{"formula": "Ru(0001)-supported Au6 cluster", "case": "adsorption only, no surface reaction", "xc": "RPBE", "remark": "the same calculation in r2SCAN+rVV10 missed its lab check; a larger cell may hold a lower, longer shape", "energy of the heaped or upright form less the flat-lying form [eV]": 0.37}
{"formula": "a 3-atom Ru cluster on α-cristobalite SiO2(101) with 4.9 Si-CH3 per nm²", "case": "unreacted with the surface", "xc": "r2SCAN+rVV10", "remark": "this method missed its lab check; rests on an intact structure that is metastable against reacting with the surface; the flat form isn't level", "energy of the heaped or upright form less the flat-lying form [eV]": -1.39}
{"formula": "4-atom Ta cluster on bare distorted cubic TaN(100)", "case": "adsorption only, no surface reaction", "xc": "r2SCAN+rVV10", "remark": "this method missed its lab check; rests on an intact structure that is metastable against reacting with the surface; the slab's magnetism may be an artefact; a soft, vacancy-free slab, unlike the real crystal", "energy of the heaped or upright form less the flat-lying form [eV]": 2.61}
{"formula": "TiC(100)-supported Mo_5 cluster (bare support)", "case": "adsorption only, no surface reaction", "xc": "r2SCAN+rVV10", "remark": "this method missed its lab check; the program warned about an electronic state", "energy of the heaped or upright form less the flat-lying form [eV]": -0.12}
{"formula": "a 5-atom Co cluster on monolayer WS2", "case": "unreacted with the surface", "xc": "rev-vdW-DF2", "remark": "the same calculation in r2SCAN+rVV10 missed its lab check; the flat form isn't level", "energy of the heaped or upright form less the flat-lying form [eV]": -1.11}
{"formula": "a 4-atom W cluster on bare α-MoO3(010)", "case": "unreacted with the surface", "xc": "rev-vdW-DF2", "remark": "the same calculation in r2SCAN+rVV10 missed its lab check; an atom lies within the surface; a larger cell may hold a lower, longer shape; rests on an intact structure that is metastable against reacting with the surface; the flat form isn't level", "energy of the heaped or upright form less the flat-lying form [eV]": -0.34}
{"formula": "4-atom Ag nanocluster on the hydroxylated α-Al2O3(0001) surface carrying 15.3 bridging OH per nm²", "case": "adsorption only, no surface reaction", "xc": "r2SCAN+rVV10", "remark": "this method missed its lab check; the flat form isn't level", "energy of the heaped or upright form less the flat-lying form [eV]": -0.10}
{"formula": "a 3-atom Al cluster on bare TiN(100)", "case": "unreacted with the surface", "xc": "DFT-PBEsol", "remark": "the same calculation in r2SCAN+rVV10 missed its lab check", "energy of the heaped or upright form less the flat-lying form [eV]": 1.05}
{"formula": "W(110)-supported Zn4 cluster", "case": "adsorption only, no surface reaction", "xc": "r2SCAN+rVV10", "remark": "this method missed its lab check", "energy of the heaped or upright form less the flat-lying form [eV]": 1.26}
{"formula": "Co(0001)-supported Pd4 cluster", "case": "adsorption only, no surface reaction", "xc": "RPBE", "remark": "the same calculation in r2SCAN+rVV10 missed its lab check", "energy of the heaped or upright form less the flat-lying form [eV]": 1.04}
{"formula": "Mo(110)-supported Sb6 cluster", "case": "adsorption only, no surface reaction", "xc": "RPBE", "remark": "the same calculation in r2SCAN+rVV10 missed its lab check", "energy of the heaped or upright form less the flat-lying form [eV]": 3.84}
{"formula": "a 2-atom Cu cluster on Si(100)-(2×1), with one H on each dimer atom", "case": "unreacted with the surface", "xc": "DFT-PBEsol", "remark": "the same calculation in r2SCAN+rVV10 missed its lab check; an atom lies within the surface", "energy of the heaped or upright form less the flat-lying form [eV]": 0.14}
{"formula": "Co_2 cluster on graphene", "case": "adsorption only, no surface reaction", "xc": "rev-vdW-DF2", "remark": "the same calculation in r2SCAN+rVV10 missed its lab check", "energy of the heaped or upright form less the flat-lying form [eV]": -0.60}
{"formula": "Al(111)-supported Pt3 cluster", "case": "adsorption only, no surface reaction", "xc": "r2SCAN+rVV10", "remark": "this method missed its lab check", "energy of the heaped or upright form less the flat-lying form [eV]": 2.75}
{"formula": "a 6-atom Ag cluster on Ta(110)", "case": "unreacted with the surface", "xc": "DFT-PBEsol", "remark": "the same calculation in r2SCAN+rVV10 missed its lab check", "energy of the heaped or upright form less the flat-lying form [eV]": 1.00}
{"formula": "Al_6/m-HfO2(-111) (clean surface)", "case": "adsorption only, no surface reaction", "xc": "DFT-PBEsol", "remark": "the same calculation in r2SCAN+rVV10 missed its lab check; the flat form isn't level", "energy of the heaped or upright form less the flat-lying form [eV]": -0.43}
{"formula": "Ru_3/β-Si3N4(0001) (bare surface)", "case": "adsorption only, no surface reaction", "xc": "rev-vdW-DF2", "remark": "the same calculation in r2SCAN+rVV10 missed its lab check; an atom lies within the surface; the surface is metastable, as it has a lower form", "energy of the heaped or upright form less the flat-lying form [eV]": 1.66}
{"formula": "ZrN(100)-supported Rh_3 cluster (bare support)", "case": "adsorption only, no surface reaction", "xc": "r2SCAN+rVV10", "remark": "this method missed its lab check; the program warned about an electronic state", "energy of the heaped or upright form less the flat-lying form [eV]": 0.90}
{"formula": "5-atom W cluster on bare WC(0001), ending in W", "case": "adsorption only, no surface reaction", "xc": "r2SCAN+rVV10", "remark": "this method missed its lab check", "energy of the heaped or upright form less the flat-lying form [eV]": 1.09}
{"formula": "GaN(10-10)-supported W_6 cluster (bare support)", "case": "adsorption only, no surface reaction", "xc": "DFT-PBEsol", "remark": "the same calculation in r2SCAN+rVV10 missed its lab check; a larger cell may hold a lower, longer shape; the flat form isn't level", "energy of the heaped or upright form less the flat-lying form [eV]": -0.09}
{"formula": "Rh_4 on single-layer MoS2", "case": "adsorption only, no surface reaction", "xc": "rev-vdW-DF2", "remark": "the same calculation in r2SCAN+rVV10 missed its lab check", "energy of the heaped or upright form less the flat-lying form [eV]": -0.23}
{"formula": "MgO(100)-supported Ir_6 cluster (bare support)", "case": "adsorption only, no surface reaction", "xc": "HSE06+D3(BJ)//r2SCAN+rVV10", "remark": "the same calculation in r2SCAN+rVV10 missed its lab check; the program warned about an electronic state", "energy of the heaped or upright form less the flat-lying form [eV]": -2.20}
{"formula": "a 4-atom Mo cluster on bare NiAl(110)", "case": "unreacted with the surface", "xc": "RPBE", "remark": "the same calculation in r2SCAN+rVV10 missed its lab check", "energy of the heaped or upright form less the flat-lying form [eV]": 1.44}
{"formula": "W_6/CoSi2(111) (bare, Si-Co-Si-terminated)", "case": "adsorption only, no surface reaction", "xc": "r2SCAN+rVV10", "remark": "this method missed its lab check; rests on an intact structure that is metastable against reacting with the surface; the flat form isn't level", "energy of the heaped or upright form less the flat-lying form [eV]": -0.08}